First-principles data

With (RPA+rSE)@PBEsol//r2SCAN+rVV10, we obtain for the reaction O(surface) + 2 HF(g) → 2 F(surface) + H2O(g) on initially bare amorphous InGaZnO4, after replacing 3.4 O per nm² by 2 F each (1.16 nm² cell) (remark: not checked against measurements; a rebuilt layer, which a real surface needn't reach; one patch of a glass that a learned potential made) an avg. reaction energy, zero to current coverage of -2.00 eV.